Calculated properties

At the r2SCAN+U+rVV10 level, orthorhombic V2O3(OH) (Pmc21) shows a density of 4.14 g/cm^3 and a decomposition energy (negative if stable) of 12 meV per atom.
At the DFT-r2SCAN level, hexagonal U2Cr (P6/mmm) (NSP calculation) shows a density of 17.83 g/cm^3, a crystal binding energy relative to isolated atoms of 4.65 eV per atom and a DOS at the Fermi level of 1.155 per eV per atom.
At the r2SCAN+rVV10 level, RbAuTe (Pnma) shows a density of 6.36 g/cm^3 and a crystal binding energy relative to isolated atoms of 3.11 eV per atom.
At the DFT-r2SCAN level, BePdF6 (C2) shows a density of 3.48 g/cm^3, a decomposition energy (negative if stable) of 49 meV per atom and a crystal binding energy relative to isolated atoms of 3.76 eV per atom.
At the DFT-PBE level, orthorhombic CsCuCrSe3 (Cmcm) shows a density of 5.25 g/cm^3, a decomposition energy (negative if stable) of 31 meV per atom, a crystal binding energy relative to isolated atoms of 3.31 eV per atom and a DOS at the Fermi level of 0.53 per eV per atom.
At the DFT-r2SCAN level, hexagonal RuGa2 (P6222) (NSP calculation) shows a density of 9.50 g/cm^3, a crystal binding energy relative to isolated atoms of 4.40 eV per atom and a DOS at the Fermi level of 0.005 per eV per atom.
According to r2SCAN+rVV10, Sn3S13 (Cm) has a density of 3.28 g/cm^3, a decomposition energy (negative if stable) of 32 meV per atom and a crystal binding energy relative to isolated atoms of 3.41 eV per atom.
According to DFT-r2SCAN, orthorhombic FeF4 (Cmmm) has a density of 3.35 g/cm^3, a decomposition energy (negative if stable) of 62 meV per atom and a crystal binding energy relative to isolated atoms of 3.77 eV per atom.
According to DFT-r2SCAN, rutile TaO2 (P42/mnm) has a density of 10.06 g/cm^3, a decomposition energy (negative if stable) of 83 meV per atom, a crystal binding energy relative to isolated atoms of 7.32 eV per atom and a DOS at the Fermi level of 0.38 per eV per atom. Measurements on TaO2 (P42/mnm) find a density of 9950 kg/m³.
According to DFT-PBE, orthorhombic Rb3VO4 (Cmc21) (NSP calculation) has a density of 3.59 g/cm^3 and a crystal binding energy relative to isolated atoms of 4.66 eV per atom.
According to DFT-PBE, hexagonal VMo2C3 (P63/mmc) has a density of 7.81 g/cm^3, a crystal binding energy relative to isolated atoms of 7.15 eV per atom and a DOS at the Fermi level of 0.46 per eV per atom.
According to DFT-r2SCAN, orthorhombic ZnB2O4 (Pna21) has a density of 4.28 g/cm^3 and a crystal binding energy relative to isolated atoms of 5.90 eV per atom. Measurements on ZnB2O4 (phase not stated) find a density of 4.2 g/cm³ (single crystal).
According to DFT-r2SCAN, titanite-type CaSi2O5 (C2/c) has a density of 3.64 g/cm^3, a decomposition energy (negative if stable) of 61 meV per atom and a crystal binding energy relative to isolated atoms of 6.32 eV per atom.
According to DFT-r2SCAN, triclinic Be3P4O13 (P1) has a density of 2.47 g/cm^3, a decomposition energy (negative if stable) of 20 meV per atom and a crystal binding energy relative to isolated atoms of 5.64 eV per atom.
At the DFT-r2SCAN level, Yb7Pb3H2 (I4/mmm) shows a density of 10.12 g/cm^3, a decomposition energy (negative if stable) of 55 meV per atom, a crystal binding energy relative to isolated atoms of 2.89 eV per atom and a DOS at the Fermi level of 1.00 per eV per atom.
According to DFT-r2SCAN, orthorhombic Ba2AuAs (Amm2) has a density of 6.76 g/cm^3, a decomposition energy (negative if stable) of 84 meV per atom, a crystal binding energy relative to isolated atoms of 3.67 eV per atom and a DOS at the Fermi level of 0.15 per eV per atom.